1. 4H-silicon carbide, vacant silicon site paired with gallium at the silicon position, on the hexagonal site of Si and the quasi-cubic site of Si, net spin 3 μB at charge -2 and 2 μB at charge -3: DFT-r2SCAN (remark: the spin is unsure; the pair isn't bound at some charges; such barriers missed their lab check, and real ones can be far lower) Marcus barrier for conduction-band electron capture by the -2 charge state 0.00 eV
2. magnesium oxide (MgO) (Fm-3m), sodium at the magnesium position paired with lithium at the magnesium position, charge -1, spin 1/2, about Cs symmetry, nucleus: Li with 5 O at 1.98 to 2.20 Å, part of the defect, 2.42 Å from the atom with the most spin: DFT-HSE06 (remark: HSE06, which gave the structure, may spread the hole too far) smallest-magnitude principal value of the ⁷Li hyperfine tensor -0.16 MHz, intermediate-magnitude principal component of the ⁷Li HFC tensor -5.25 MHz, ⁷Li principal hyperfine coupling constant of largest magnitude -5.34 MHz
3. gaseous Zr(GeH3)(NMe2)3, name: tris(dimethylamido)(germyl)zirconium: binary-encounter-Bethe (BEB) theory on Hartree-Fock orbitals with an ωB97M-V threshold (remark: not checked against measurements) σ_ion (total, electron impact, 10 eV) 0.790 Å², σ_ion (total, electron impact, 12 eV) 2.34 Å², σ_ion (total, electron impact, 15 eV) 5.59 Å², σ_ion (total, electron impact, 20 eV) 12.3 Å², σ_ion (total, electron impact, 30 eV) 22.3 Å², σ_ion (total, electron impact, 50 eV) 30.3 Å²
4. reaction Si3H8* + Cl* → SiH3SiH2SiH2* + HCl* on Si-terminated PtSi(011) (axes b < a < c) precovered with 6.3 Cl per nm², 1.58 nm² cell: harmonic transition-state theory on rev-vdW-DF2 (remark: this method missed its lab check on clean surfaces' barriers; the layer rearranges into a higher form than its reference, and a lower one may exist) log10 k_fwd (s⁻¹ per site, unit coverages) at 200 °C -4.3, log10 k_fwd (s⁻¹ per site, unit coverages) at 300 °C -1.6, log10 k_fwd (s⁻¹ per site, unit coverages) at 400 °C 0.3
5. amorphous Si3N4 with 4.3 NH2 and 4.3 NH per nm², reaction NH2* + H2S → SH* + NH3 (surface group's replacement), 1.16 nm² cell: HSE06-D3(BJ)//r2SCAN+rVV10 (remark: one patch of a glass that a learned potential made) calculated gap between the highest occupied and lowest unoccupied levels of the unreacted thin slab (surface states included) 4.34 eV, top of the slab's occupied states referenced to vacuum before the step -5.17 eV, slab LUMO energy relative to vacuum before the reaction step -0.83 eV, calculated electronic gap of the thin slab model with its surface states in the TS structure 3.99 eV
6. reaction Ir(MeCp)(chd)* → Ir(cyclo[C(CH2)CHCHCHCH])(chd)* + H* on Ir(111) precovered with 5.6 CO per nm², 1.61 nm² cell, chd: 1,3-cyclohexadiene: rev-vdW-DF2 (remark: this method missed its lab check on clean surfaces' barriers; it binds differently on the clean surface) E_TS(covered) − E_TS(clean), both relative to the gas phase 0.25 eV
7. amorphous HfO2 with 6.7 OH per nm², then modified (added HCl: 5.0 per nm²), recoil ejection of HfCl3 from the surface, kick along the outward normal to the group HfCl3 as a whole with ligands that it shared with its neighbours, which has 4 Hf-O and 1 Cl-Hf bonds to the surface and whose Hf lies 1.85 Å below the highest atom, 1.19 nm² cell at 0 K: PBEsol on r2SCAN geometries (remark: not checked against measurements; a learned potential made the glass) unrelaxed removal energy of neutral HfCl3 (all atoms fixed) 13.79 eV
8. amorphous InGaZnO4 with 6.9 OH per nm², band of the O-H stretch of hydrogen-bonded OH bonded to Ga and In (one mode per cell) at the reacting site before the step O-H* + O-AlCl2* → (O)2AlCl* + HCl (earlier: AlCl3 monomer binds at O-H and loses Cl as HCl), 1.2 nm² cell: r2SCAN+rVV10 (remark: one small patch, and a learned potential made the glass; other bonds also changed, which the equation doesn't show) mean bond length ⟨r⟩ of the stretching bonds 0.984 Å, Cartesian harmonic force constant k coupling the two atoms along their bond 39.3 eV/Å², d(H···O) 1.77 Å
9. beryllium selenide (BeSe) (F-43m), in shear on (111) along [11-2], other stresses relaxed: DFT-r2SCAN strain energy at 21% shear strain 90.0 meV/atom, strain energy at 24.5% shear strain 117.8 meV/atom, strain energy at 28% shear strain 147.8 meV/atom, strain energy at 31.5% shear strain 179.8 meV/atom, strain energy at 35% shear strain 213.4 meV/atom, strain energy at 38.5% shear strain 248.2 meV/atom
10. In2O3 in the amorphous state, In atom (bonded to 6 O; 3.41 Å from the defect) at interstitial H (charge -1; as H on metal; nearest metals In at 1.9 Å, In at 2.1 Å, In at 2.9 Å, In at 3.3 Å and In at 3.4 Å): DFT-r2SCAN (remark: not checked against measurements; a learned potential made the glass; usually not the lowest form at this charge; without the cell's charged background, about 0.2 eV higher per unit of positive charge; with the core hole its sign may differ) In 1s BE shift (initial state only) vs. mean In BE of the defect-free film -0.44 eV, In 1s binding energy shift without final-state effects, relative to the same atom in the absence of the defect 0.05 eV
11. adsorbate-free cubic-phase TaN(100) with structural distortion, surface Ta atom (bonded to 5 N, and to Cl of the adsorbate; 0.6 Å below the adsorbate-free surface's top heavy atom; one of 2 alike) beside intact adsorbed SiH2Cl2, coverage 0.65 per nm²: r2SCAN ΔSCF on r2SCAN+rVV10 geometries (remark: its lab check passed, but had no case like this; the thin slab distorts; the surface is metastable, as it has a lower form; the slab is probably too thin, so it may be 0.4 eV off; at best metastable, as a reacted form is lower) Ta 4f7/2 relative binding energy (substrate line set to zero) -0.11 eV, ΔBE_initial(Ta 4f7/2) vs. substrate peak -0.21 eV, core-hole screening contribution to the Ta 4f7/2 BE shift relative to the substrate signal 0.10 eV
12. (101)-oriented α-cristobalite SiO2 with a single-silanol surface concentration of 4.9 × 10¹⁴ cm⁻², C atom (in C12H16HfN; bonded to H, 2 C and Hf; one of 8 alike) of the adsorbed product of the step O-Hf(MeCp)2(OMe)* + NH3 → O-Hf(MeCp)2(NH2)* + MeOH (earlier: Hf(MeCp)2Me(OMe) binds at O-H and loses Me as CH4), coverage 0.61 per nm²: PBEsol ΔSCF on r2SCAN+rVV10 geometries (remark: not checked against measurements; the product may have lower forms) core-level C 1s binding-energy shift (relative to C bonded to H, 2 C and Hf in gaseous Hf(MeCp)2Me(OMe), a mean over 4 such atoms) 0.34 eV
13. non-crystalline In-Ga oxide of metal composition In:Ga = 1:2, O atom (bonded to 1 In and 2 Ga; 3.39 Å from the defect) at an O vacancy (charge +2; the missing O was bonded to 1 In and 3 Ga; nearest metals Ga at 1.8 Å, Ga at 2.3 Å, In at 2.8 Å, Ga at 3.2 Å and Ga at 3.5 Å): HSE06 on r2SCAN geometries (remark: such values missed their lab check; a learned potential made the glass) ¹⁷O QCC (C_Q) 6.77 MHz
14. parallel bilayer of WSi2N4 in AbBcBbA AbBcBbA stacking, at -2% biaxial strain, sites lettered from the bottom, anions in capitals: DFT (LDA) (remark: not checked against measurements) energy relative to AbBcBbA BcCaCcB stacking 35.65 meV per unit cell, perpendicular distance between facing atomic planes of neighbouring layers 3.584 Å
15. amorphous In-Zn oxide (In:Zn = 5:1), O atom (bonded to 3 In; 3.33 Å from the defect) at interstitial H (charge -1; as a hydroxyl; nearest metals Zn at 2.3 Å, Zn at 2.6 Å, In at 2.7 Å, In at 2.7 Å and In at 3.0 Å): LAK on r2SCAN geometries (remark: such values missed their lab check; a learned potential made the glass; it may ionize in a larger cell; metals trap two of the electrons, and in HSE06 such forms are almost never as stable as charge +1; includes a lasting rearrangement of the glass) ¹⁷O QCC (C_Q) 3.33 MHz
16. bare Si(100), with buckled dimers (p(2×2)), Mo atom (in Cl3Mo; bonded to 3 Cl, and to 3 Si of the surface) of reacted MoCl5 (split into Cl3Mo (on Si) and 2 × Cl (on Si)), coverage 0.85 per nm²: PBEsol ΔSCF on r2SCAN+rVV10 geometries (remark: not checked against measurements; other products may be lower; about the mean of a spin-split line; less sure for a transition metal in a compound) Mo 3d5/2 binding energy shift referenced to Mo bonded to 6 C in gaseous molybdenum hexacarbonyl -1.70 eV